Simulation summary

r2SCAN+rVV10 gives KCaHoBr6 (No. 163) (remark: 4f levels left out) an energy above hull of 9 meV/atom and a density of 3.80 g/cm³.